{"formula": "Al1 In2 P3", "sg": "Cc, no. 9", "xc": "PET-OMAD-S (machine-learned potential)", "volume [Å³ per atom]": 23.6}
{"formula": "Ag1 P2", "sg": "P21/c, no. 14", "case": "(001) slab, film 10.7 angstroms in thickness", "xc": "DFT-PBEsol", "electron affinity [eV]": 5.12}
{"formula": "baddeleyite-type TiO2", "xc": "DFT-PBE", "lattice constant a [Å]": 4.855, "lattice constant b [Å]": 4.907, "lattice constant c [Å]": 5.102, "density [g/cm³]": 4.435, "mean distance to the nearest neighbour [Å]": 1.910, "β of the conventional cell [°]": 100.2, "measured": "density 4.72 g/cm³ (akaogiite)"}
{"formula": "Ag1 Cl2 Na1", "sg": "P3m1, no. 156", "case": "Cd substitutional on Na (site 2 of 3), Cd doping level: 11.1%", "xc": "DFT-r2SCAN", "lattice constant a [Å]": 3.979, "lattice constant c [Å]": 19.13, "mean distance from the doped site to its 6 nearest neighbours [Å]": 2.938, "change in volume per atom [%]": 1.351}
{"formula": "Al1 N2 Sc1", "sg": "Pna21, no. 33", "case": "(010) slab, film 10.3 angstroms in thickness", "xc": "DFT-PBEsol", "theoretical smallest direct gap [eV]": 2.406}
{"formula": "Er1 Ni2 Sb2 Y1", "sg": "P-4m2, no. 115", "xc": "PET-OMat-S (machine-learned potential)", "energy of mixing from ErNiSb and YNiSb in the F-43m structure [meV/atom]": 0.245}
{"formula": "As1 Ga1 In2 Sb2", "sg": "Imm2, no. 44", "case": "(010) slab, film 19.9 angstroms in thickness", "xc": "r2SCAN+rVV10", "remark": "doubtful: the gap is so narrow that the bands may be crossed or inverted", "theoretical smallest direct gap [eV]": 0.108}
{"formula": "B1 Co1 Fe1", "sg": "Fmmm, no. 69", "case": "Mn substitutional on Fe, 1 in every 12 substituted", "xc": "DFT-PBEsol", "lattice constant a [Å]": 4.124, "lattice constant b [Å]": 6.937, "lattice constant c [Å]": 7.138, "mean distance from the doped site to its 15 nearest neighbours [Å]": 2.442, "change in volume per atom [%]": -0.140}